* RbNiAsO4 (space group R-3): r²SCAN+U noncollinear stabilization energy relative to the most stable collinear configuration 0.0 meV per magnetic atom, energy gain of noncollinear order at fixed geometry 0.0 meV per magnetic atom, energy gain of noncoplanar order over the lowest coplanar or collinear state 0.0 meV per magnetic atom, stabilisation energy of the lowest-energy order found (collinear or non-collinear) with respect to the candidate's own magnetic order 0.0 meV per magnetic atom, net magnetization per magnetic atom after relaxation of the spin directions 0.00 μB, μ₀M (noncollinearity allowed) 0.00 T
* orthorhombic Mn2Ir (space group Cmmm, orthorhombic): r²SCAN noncollinear stabilization energy relative to the most stable collinear configuration 28.7 meV per magnetic atom, energy gain of noncollinear order at fixed geometry 22.9 meV per magnetic atom, energy gain of noncoplanar order over the lowest coplanar or collinear state 0.0 meV per magnetic atom, stabilisation energy of the lowest-energy order found (collinear or non-collinear) with respect to the candidate's own magnetic order 28.7 meV per magnetic atom, spin-spin angle θij of the nearest noncollinear pair 152 degrees, net magnetization per magnetic atom after relaxation of the spin directions 0.13 μB
* orthorhombic trinickel bis(arsenate): r²SCAN+U noncollinear stabilization energy relative to the most stable collinear configuration 0.0 meV per magnetic atom, energy gain of noncollinear order at fixed geometry 0.0 meV per magnetic atom, energy gain of noncoplanar order over the lowest coplanar or collinear state 0.0 meV per magnetic atom, stabilisation energy of the lowest-energy order found (collinear or non-collinear) with respect to the candidate's own magnetic order 1.6 meV per magnetic atom, net magnetization per magnetic atom after relaxation of the spin directions 0.00 μB, μ₀M (noncollinearity allowed) 0.00 T
* rhombohedral MgNi4O8 (space group R-3m, rhombohedral): r²SCAN+U noncollinear stabilization energy relative to the most stable collinear configuration 0.4 meV per magnetic atom, energy gain of noncollinear order at fixed geometry 0.5 meV per magnetic atom, energy gain of noncoplanar order over the lowest coplanar or collinear state 0.0 meV per magnetic atom, stabilisation energy of the lowest-energy order found (collinear or non-collinear) with respect to the candidate's own magnetic order 0.4 meV per magnetic atom, spin-spin angle θij of the nearest noncollinear pair 120 degrees, net magnetization per magnetic atom after relaxation of the spin directions 0.00 μB
* monoclinic Ba3MnSb2O9 (space group C2/c, monoclinic): r²SCAN+U noncollinear stabilization energy relative to the most stable collinear configuration 1.5 meV per magnetic atom, energy gain of noncollinear order at fixed geometry 1.4 meV per magnetic atom, energy gain of noncoplanar order over the lowest coplanar or collinear state 0.0 meV per magnetic atom, stabilisation energy of the lowest-energy order found (collinear or non-collinear) with respect to the candidate's own magnetic order 1.5 meV per magnetic atom, spin-spin angle θij of the nearest noncollinear pair 120 degrees, net magnetization per magnetic atom after relaxation of the spin directions 0.00 μB
* orthorhombic Mn3Fe (space group Immm, orthorhombic): r²SCAN+rVV10 noncollinear stabilization energy relative to the most stable collinear configuration 13.5 meV per magnetic atom, energy gain of noncollinear order at fixed geometry 7.0 meV per magnetic atom, energy gain of noncoplanar order over the lowest coplanar or collinear state 0.0 meV per magnetic atom, stabilisation energy of the lowest-energy order found (collinear or non-collinear) with respect to the candidate's own magnetic order 13.5 meV per magnetic atom, spin-spin angle θij of the nearest noncollinear pair 96 degrees, net magnetization per magnetic atom after relaxation of the spin directions 0.00 μB
* orthorhombic Ca2MnTiO5 (space group Ima2, orthorhombic): r²SCAN+U noncollinear stabilization energy relative to the most stable collinear configuration 0.0 meV per magnetic atom, energy gain of noncollinear order at fixed geometry 0.0 meV per magnetic atom, energy gain of noncoplanar order over the lowest coplanar or collinear state 0.0 meV per magnetic atom, stabilisation energy of the lowest-energy order found (collinear or non-collinear) with respect to the candidate's own magnetic order 0.0 meV per magnetic atom, net magnetization per magnetic atom after relaxation of the spin directions 0.00 μB, μ₀M (noncollinearity allowed) 0.00 T